According to r²SCAN, B8La9Na3O27 [P-62m] has a bulk over shear modulus of 2.17, a longitudinal sound speed of 6.11 km/s, a transverse sound speed of 3.26 km/s, a mean sound speed of 3.65 km/s, a Debye temperature of 465 K and a minimum lattice thermal conductivity of 1.3 W/(m K).
According to r²SCAN, Mo2NiP4V [P-3m1] has a largest spin moment within a sphere of 0.89 μB.